Simulation summary

PBE+D3(BJ) gives neutral antisite Bi on the Sb sublattice in kyawthuite (bismuth antimonate) (supercell size: 36 atoms) a calculated widest band gap in the vicinity of the Fermi level of 1.865 eV and a calculated electronic gap between occupied and empty levels of 1.865 eV. DFT (LDA) predicts that the (001) surface of Sr2CuO4 [I4/mmm] (18.1 Å film) has an E_vac − EF of 4.11 eV. HSE06@PBE predicts that the (010) surface plane of Zn₂Na₂S₃ [P2₁/c] (7.1 Å slab) has an ionisation energy of 5.63 eV. DFT-PBE gives ZrNiP₂ [P4/nmm] a formation energy per atom of -0.98 eV per atom. PBE0@PBE predicts that a nanosheet of ordered AgBr₀.₂₅Cl₀.₂₅I₀.₅ [I4mm] (2L) (remark: doubtful) has an ionisation energy of 7.55 eV. r2SCAN+rVV10 predicts that a neutral Fe monovacancy (6-fold site) in Fe₃Mo₃N [Fd3̄m] (supercell size: 28 atoms) (remark: not the ground state) has a mean density of states in a window of roughly ±0.4 eV centred on EF of 0.738 states/eV per atom, a spin polarization near the Fermi level of 6.34 %, a total spin moment per cell of 28.26 Bohr magnetons and a largest local spin magnetic moment μ_spin of 2.647 Bohr magnetons. WC predicts that Si₂CGe [Pmm2] has a mean density of states in a window of roughly ±0.4 eV centred on EF of 0.125 states/eV per atom. DFT (r2SCAN) predicts that NbRuO₄ [Cmmm] has a mean density of states in a window of roughly ±0.4 eV centred on EF of 0.573 states/eV per atom. PET-MAD-S 1.6 (machine-learned potential) gives the (010) surface plane of GeSi₂N₄ [P2₁/m] (5.9 Å slab) a surface energy per unit area of 2.64 J m-2. In experiments on PtSi (Pnma), the work function is 5.4 eV (300 K). DFT (r2SCAN) predicts that the (001) surface plane of orthorhombic platinum silicide [Pnma] (8.9 Å slab) has an E_vac − EF of 4.91 eV. DFT (r2SCAN) gives a neutral Al vacancy in alpha-Al2O3 [R-3c] (40-atom cell, O-rich) (remark: doubtful: it includes the strain energy of another functional's geometry) an E_f of 4.27 eV. DFT-PBEsol predicts that neutral antisite Pt on the Cu sublattice (next to 8 Cu and 4 Pt) in Cu₄Pt [Immm] (supercell size: 35 atoms) has a mean density of states in a window of roughly ±0.4 eV centred on EF of 0.405 states/eV per atom. PET-MAD-S 1.6 (machine-learned potential) gives the (110) surface of BTaO4 [I41/amd] (13.2 Å film) a surface energy per unit area of 1.87 J m-2. DFT-PBEsol gives a neutral B interstitial in TaN [P-6m2] (under -2.4% of biaxial strain in the (0001) plane, 36-atom cell) a mean density of states in a window of roughly ±0.4 eV centred on EF of 0.202 states/eV per atom. rev-vdW-DF2 predicts that a neutral Mo-on-Se antisite (site 2 of 7) in W2Mo2Se7Te [Pm] (24-atom cell) has a total spin moment per cell of 1.996 Bohr magnetons and a largest local spin magnetic moment μ_spin of 1.441 Bohr magnetons. In experiments on TiO2 (rutile, P42/mnm), the density is 4.23 g/cm³ (natural mineral). DFT-PBEsol predicts that titanium dioxide (TiO₂) [Pnma] has a unit-cell edge length a of 5.916 Å, a b-axis length of 3.721 Å, a unit-cell parameter c of 8.999 Å, a ρ_calc of 2.678 g/cm³, a ⟨dNN⟩ of 1.823 Å and a closest atom–atom distance of 1.768 Å. DFT (LDA) predicts that a neutral Al vacancy in InAlS3 [P63/mmc] (30-atom cell, from the pure elements) has an E_f of 4.69 eV. PET-OMAD-S+D3(BJ) (machine-learned potential) predicts that Sn substituting for Bi (next to 2 Se and 4 Te) in Bi2Sb4Se2Te7 [P1] (1 in 4) has a substitution energy E_sub of -0.16 eV. DFT-PBE gives the (112̄0) surface plane of Sn₂CuAu [P3̄m1] (6.5 Å slab) a ⟨dNN⟩ of 2.694 Å, a film thickness (nucleus to nucleus) of 4.282 Å and a closest atom–atom distance of 2.660 Å. DFT-PBEsol gives a neutral N-on-C antisite in CrMo3C2N2 [P-6m2] (32-atom cell, from the pure elements) an E_f of -1.13 eV. revPBE gives the (112̄0) surface plane of Al₄CuRu [R3̄m] (4.1 Å slab) a mean density of states in a window of roughly ±0.2 eV centred on EF of 0.752 states/eV per atom. DFT (LDA) predicts that spinel cadmium thioaluminate has a formation energy per atom of -1.11 eV per atom. As measured, TaC (phase not stated) has a mean surface energy of 1.29 J/m² (1373 K). DFT (r2SCAN) gives the (110) surface of TaC [F-43m] (3.4 Å film) a surface energy per unit area of 2.56 J m-2. DFT-PBE gives the (010) surface plane of NbTiGe₄ [Amm2] (9.3 Å slab) a ⟨dNN⟩ of 2.615 Å, a film thickness (nucleus to nucleus) of 7.660 Å and a closest atom–atom distance of 2.535 Å. PBE+D3(BJ) gives WNbSeS₃ [Cm] a mean density of states in a window of roughly ±0.4 eV centred on EF of 0.417 states/eV per atom and a mixing energy relative to NbWS₄ and NbWSe₄ in the Pm structure of -2.581 meV/atom. PET-MAD-S 1.6 (machine-learned potential) predicts that the (100) surface plane of Hf₄N₃ [I4/mmm] (4.5 Å slab) has a surface energy per unit area of 1.83 J m-2. DFT-PBE gives a nanosheet of Mn₂CrO₆ a formation energy per atom of -1.62 eV per atom. DFT (LDA) gives the (001) surface plane of calcium carbide (CaC₂) [Cmcm] (4.8 Å slab) a mean density of states in a window of roughly ±0.2 eV centred on EF of 0.680 states/eV per atom. SevenNet-l3i5+D3(BJ) (machine-learned potential) gives ordered W₀.₅Mo₀.₅SSe [Pm] a Hill-averaged shear modulus GH of 23.04 GPa, a Hill-averaged Young's modulus of 60.18 GPa and a Poisson's ratio (Hill) of 0.306. DFT-PBEsol gives the (101̄0) surface plane of ordered Cs₀.₅Rb₀.₅Cl [P3̄m1] (8.0 Å slab) a calculated smallest direct gap of 4.650 eV. DFT-PBEsol predicts that the (110) surface plane of Pt₃Co₂Fe [P4/mmm] (3.8 Å slab) has a magnetic moment per atom of 1.42 Bohr magnetons per atom. revPBE+D3(BJ) predicts that the (110) surface plane of B1 indium nitride (4.9 Å slab) has an E_vac − EF of 4.46 eV.